Calculated properties

r²SCAN+rVV10 run on orthorhombic NO2NbF6 (space group Cmmm) finished: density = 3.24 g/cm³, energy above competing phases = -67 meV/atom, cohesive energy = 4.55 eV/atom
r²SCAN run on orthorhombic Zn3CdMg2Sr3Sb6 (space group Pnma), (011) slab finished: surface energy = 0.5 J/m²
HSE06 run on W7MoTe16 (space group P-6m2) finished: density = 8.73 g/cm³, energy above competing phases = 27 meV/atom
r²SCAN+rVV10 run on rhombohedral MgCa2Te3 (space group R-3m), (01-15) slab (remark: may be polar) finished: surface energy = 0.8 J/m²